Compound  Symmetry  Case  Method  Theoretical electronic band gap [eV]
SnSi3CGe3  No. 25  (001) in-plane biaxial strain of -2.4%  PBEsol+D3(BJ)  0.00